Simulation summary

Al6PAs3Sb2 (#8), pressurized to 4 GPa
functional: DFT-PBE
electron effective mass m*: 0.34 mₑ

YGe2NbO8 (#82)
functional: DFT-PBEsol
remark: doubtful
electron effective mass m*: 1.65 mₑ

ordered Hf0.5Ti0.5O2 (#47)
functional: LAK
remark: doubtful
electron effective mass m*: 0.95 mₑ

ordered HfS0.5Se1.5 (#8)
functional: DFT (LDA)
remark: doubtful
electron effective mass m*: 0.43 mₑ

Ba3AlAs3 (#64)
functional: DFT-PBE
electron effective mass m*: 0.67 mₑ

ZrCl4 (#13), pressurized to 1.5 GPa
functional: DFT (LDA)
electron effective mass m*: 1.49 mₑ

ordered W0.5Mo0.5O2 (#8), pressurized to 1.5 GPa
functional: DFT (LDA)
remark: doubtful
electron effective mass m*: 0.61 mₑ

Pb2HfTiO6 (#225), +1% (001) biaxial strain
functional: DFT-r2SCAN
remark: doubtful
electron effective mass m*: 0.90 mₑ

In2ScAlN4 (#121), with the lattice vectors of In2GaAlN4
functional: DFT-PBE
electron effective mass m*: 0.25 mₑ

AlInGa2O6 (#8)
functional: DFT-PBE
electron effective mass m*: 0.24 mₑ

ordered W0.25Mo0.75Te2 (#25)
functional: DFT-PBE
remark: doubtful
electron effective mass m*: 0.48 mₑ

ordered W0.5Mo0.5O3 (#35), under uniaxial strain of +3% in the [001] direction, other dimensions fixed
functional: DFT-r2SCAN
remark: doubtful
electron effective mass m*: 0.41 mₑ

GaB2Al3N6 (P31m)
functional: DFT (LDA)
electron effective mass m*: 0.48 mₑ

MgZrS3 (#1)
functional: DFT-PBEsol
remark: doubtful: it relaxed to a cell whose proportions differ from the given one's by over 8%
electron effective mass m*: 0.57 mₑ

MgCdZn2O4 (#5), C2-type ordering
functional: mBJ
electron effective mass m*: 0.38 mₑ

MgCd2ZnO4 (Pm)
functional: SCAN
electron effective mass m*: 0.18 mₑ

rock-salt TlCl
functional: DFT-PBEsol
electron effective mass m*: 0.32 mₑ
observed: TlCl (CsCl structure, Pm-3m): electron mass 0.56 m_e (polaron mass, R point)

MgIr2O4 (Fd-3m), +3% biaxial strain in the (001) plane
functional: mBJ
remark: doubtful
electron effective mass m*: 0.79 mₑ

ordered Sn0.25Si0.75O2 (#25)
functional: DFT-PBE
electron effective mass m*: 0.33 mₑ

PbGeSSe (#31)
functional: GLLB-SC
electron effective mass m*: 0.18 mₑ

Ba2OSe (#156), with the lattice vectors of Ba2OTe
functional: DFT-PBE
electron effective mass m*: 0.37 mₑ

zhangpeishanite (BaFCl)
functional: GLLB-SC
electron effective mass m*: 0.58 mₑ

Sr2ZnTeO6 (#12), +1.5% (001) biaxial strain, out-of-plane dimension fixed
functional: DFT-PBEsol
electron effective mass m*: 0.38 mₑ

ordered Zr0.5Ti0.5O2 (#12), under uniaxial strain of +2.4% in the [010] direction, other dimensions fixed
functional: DFT-PBEsol
electron effective mass m*: 2.30 mₑ